Calculations on the initial uptake of (1-ethyl-1,4-cyclohexadiene)(ethylbenzene)ruthenium with no inhibitor on bare Ru(0001) versus amorphous Si3N4 with 4.3 F and 4.3 NH per nm² (precursor at 10 Pa) with transition-state theory on rev-vdW-DF2//r²SCAN+rVV10 (no better than guessing on published processes) (remark: this method missed its lab check on sticking probabilities; first steps on ideal surfaces, not a film's selectivity; one patch of a glass that a learned potential made; the limits are for a further step that takes 1 s or no time; the slab has a lower form; this approach missed its lab check on selectivity; uptake on Ru(0001) may be too high; uptake on fluorinated Si3N4 is rough) yield a lower-bound estimate of lg[R(Ru(0001))/R(fluorinated Si3N4)], T = 150 °C of 16.4, a lower-bound estimate of lg[R(Ru(0001))/R(fluorinated Si3N4)], T = 250 °C of 14.4, a lower-bound estimate of lg[R(Ru(0001))/R(fluorinated Si3N4)], T = 350 °C of 13.0, an upper limit of log10 of the uptake rate on Ru(0001) over that on fluorinated Si3N4 at 150 °C of 19.7, an upper limit of log10 of the uptake rate on Ru(0001) over that on fluorinated Si3N4 at 250 °C of 16.8 and an upper limit of log10 of the uptake rate on Ru(0001) over that on fluorinated Si3N4 at 350 °C of 14.8.